Simulation summary

crystal; symmetry; system; functional; polar optical phonon scattering rate of holes in the pure crystal at 600 K [per ps]; AMSET thermopower at 600 K for 10¹⁹ cm⁻³ hole doping [μV K⁻¹]
Se5S; C2; temperature: 600, bands: hse06, carriers: holes, doping: 19; AMSET without the carriers' screening of phonons (r2SCAN's bands fitted to HSE06's, with spin-orbit coupling); 42.8; 502